DFT results

- step cyclo[CH(CH3)CH2N(CH3)2SiHO]* → SiHOCH(CH2N(CH3)2)(CH3)* on the Ni(111) slab: harmonic transition-state theory on rev-vdW-DF2 (remark: this method missed its lab check on barriers; only an estimate, as no saddle converged) log10 of the rate constant of the forward reaction in s⁻¹ at 200 °C 8.7, log10 of the rate constant of the forward reaction in s⁻¹ at 300 °C 9.5, log10 of the rate constant of the forward reaction in s⁻¹ at 400 °C 10.0, log10 of the reverse rate coefficient in s⁻¹ at 300 °C 12.5